| Crystal | Space group | Theory | Spin moment at the La site [μB] |
|---|---|---|---|
| dhcp La | - | rVV10 | 0.00 |
| La5Ge3 | #193 | optB88-vdW | 0.00 |
| La5Si3 | #140 | PBE0 | 0.00 |